DFT results

When Ag1 Au3 in Cmmm, no. 65 is calculated with r2SCAN, the Fermi-level density of states g(E$_F$) in the presence of SOC is 0.28 per eV per atom.
When Pd9Al2Te in P4/mmm is calculated with r2SCAN, the theoretical E$_g$^SOC is 0.00 eV.
When Ag1 Cr1 S4 Ti1 in I2$_1$2$_1$2$_1$, no. 24 is calculated with r2SCAN, the electron effective mass m$_e$* along the a direction is 0.36 m₀, the m$_e$* along b is 0.46 m₀ and the m$_e$* along c is 1.9 m₀.
We ran r2SCAN on Au5 Mn3 in C2/m, no. 12 and found that its formation energy is -0.3 eV/atom.
When Ba1 O8 P2 Pd1 in R$\bar{3}$, no. 148 is calculated with r2SCAN shifted to the HSE06 gap, the n$_∞$ is 2.07, the high-frequency dielectric constant ε$_∞$ is 4.28, the optical constant n at 589 nm is 2.19, the long-wavelength birefringence is 0.026, the refractive-index anisotropy at 589 nm is 0.034 and the V$_d$ is 10.
We ran r2SCAN on Ba2 Cu5 Pd5 in Pmmm, no. 47 and found that its occupation n_5p per Ba atom is 6.0, its Ba 5p-band center vs. E$_F$ (occupied states) is -13.10 eV, its occupation n_4d per Pd atom is 9.6, its Pd 4d-band center vs. E$_F$ (occupied states) is -2.53 eV, its occupation n_3d per Cu atom is 9.8 and its Cu 3d-band center vs. E$_F$ (occupied states) is -2.48 eV.
We ran r2SCAN on Rh2 Sb2 Sr1 in C2/m, no. 12 and found that its interband part of Im ε(ω) at a photon energy of 0.5 eV is 21, its interband part of Im ε(ω) at a photon energy of 0.75 eV is 22, its interband part of Im ε(ω) at a photon energy of 1 eV is 16, its interband part of Im ε(ω) at a photon energy of 1.25 eV is 14, its interband part of Im ε(ω) at a photon energy of 1.5 eV is 18 and its interband part of Im ε(ω) at a photon energy of 2 eV is 15.
When Br6 Ga2 Np1 Tl1 in P2$_1$/c, no. 14 is calculated with r2SCAN+U, the valence band edge splitting ΔE$_v$ between spin channels is 0.50 eV and the opposite-spin conduction band edge above the CBM is 0.32 eV.